Simulation summary

formula, case, theory, remark, result
reaction Mo((CH3)3CN)2(N(CH3)2)2* → Mo((CH3)3CN)2(CH3NCH2)(N(CH3)2)* + H* on Si-terminated Mo3Si(110), -, harmonic transition-state theory on optB88-vdW//rev-vdW-DF2, the same calculation in rev-vdW-DF2 missed its lab check on barriers, log10 of the forward rate constant in s⁻¹ (200 °C) 3.5; log10 of the forward rate constant in s⁻¹ (300 °C) 5.2; log10 of the forward rate constant in s⁻¹ (400 °C) 6.4
the reaction Ru(C2H5)Cp(CO)2* → Ru(C2H4)Cp(CO)2* + H* on Ru(10-11), -, harmonic transition-state theory on optB88-vdW//rev-vdW-DF2, "the same calculation in rev-vdW-DF2 missed its lab check on barriers; the barrier may be far too high, as the path may not begin at the reactant's lowest pose", log10 of the forward rate constant in s⁻¹ (200 °C) 5.8; log10 of the forward rate constant in s⁻¹ (300 °C) 7.1; log10 of the forward rate constant in s⁻¹ (400 °C) 7.9
CH3N(CH2)CH2CH2N(CH3)CH3 transfer from adsorbed Ni(CH3N(CH2)CH2CH2N(CH3)CH3)Cl2 to the Al-terminated Ni2Al3(10-11) surface to leave adsorbed NiCl2, -, harmonic transition-state theory on r2SCAN+rVV10//rev-vdW-DF2, the same calculation in rev-vdW-DF2 missed its lab check on barriers, "log10 of the forward rate constant in s⁻¹ (200 °C) 6.4; log10 of the forward rate constant in s⁻¹ (300 °C) 7.6; log10 of the forward rate constant in s⁻¹ (400 °C) 8.4; log10 of the backward rate constant in s⁻¹ (300 °C, per site at unit coverages) 3.3"
C–O bond scission in CO* to give C* and O* on Mo(110) at a precoverage of 10.7 F/nm², A = 1.12 nm², harmonic transition-state theory on RPBE//rev-vdW-DF2, "the layer rearranges into a higher form than its reference, and a lower one may exist; the layer has a lower arrangement that the search missed", log10 of the forward rate constant in s⁻¹ (200 °C) -5.5; log10 of the forward rate constant in s⁻¹ (300 °C) -2.5; log10 of the forward rate constant in s⁻¹ (400 °C) -0.4
SiH2Cl2(a) → SiH2Cl(a) + Cl(a) on Si-terminated TaSi2(10-12) predosed to a coverage of 6.5 I atoms/nm², A = 1.53 nm², harmonic transition-state theory on RPBE//rev-vdW-DF2, "the surface itself rearranges; an adsorbed state may be short-lived; it may split as it lands; the layer rearranges into a higher form than its reference, and a lower one may exist; the search may have missed a lower arrangement of the layer; the reactant is unbound in this method, so this means little", log10 of the forward rate constant in s⁻¹ (200 °C) -21.3; log10 of the forward rate constant in s⁻¹ (300 °C) -15.6; log10 of the forward rate constant in s⁻¹ (400 °C) -11.6
reaction Hf(HN(CH3)2)(N(CH3)2)(NH2)* → Hf(N(CH3)2)(NH2)* + HN(CH3)2* on Hf/N-terminated HfN(100), -, harmonic transition-state theory on optB88-vdW//rev-vdW-DF2, "the same calculation in rev-vdW-DF2 missed its lab check on barriers; the barrier may be too low, as DFT didn't follow the whole path", "log10 of the forward rate constant in s⁻¹ (200 °C) 7.1; log10 of the forward rate constant in s⁻¹ (300 °C) 8.2; log10 of the forward rate constant in s⁻¹ (400 °C) 8.9; log10 of the backward rate constant in s⁻¹ (300 °C, per site at unit coverages) 7.1"
reaction Cu(dmap)2* → Cu(CH3N(CH3)CH2C(CH3)O)(dmap)* + H* on Al/Cu-terminated η2-CuAl(001) (axes b < c < a), dmap: 1-dimethylamino-2-propoxide, harmonic transition-state theory on optB88-vdW//rev-vdW-DF2, the same calculation in rev-vdW-DF2 missed its lab check on barriers; it probably has a faster way to split, "log10 of the forward rate constant in s⁻¹ (200 °C) -3.2; log10 of the forward rate constant in s⁻¹ (300 °C) -0.1; log10 of the forward rate constant in s⁻¹ (400 °C) 2.1; log10 of the backward rate constant in s⁻¹ (300 °C, per site at unit coverages) 4.2; log10 of the reaction probability per collision from the gas (300 °C) 0.0"
AlH2(ads) → AlH(ads) + H(ads) on Al/Cu-terminated θ-CuAl2(101), -, harmonic transition-state theory on RPBE//rev-vdW-DF2, -, "log10 of the forward rate constant in s⁻¹ (200 °C) 10.9; log10 of the forward rate constant in s⁻¹ (300 °C) 11.3; log10 of the forward rate constant in s⁻¹ (400 °C) 11.6; log10 of the backward rate constant in s⁻¹ (300 °C, per site at unit coverages) 9.2"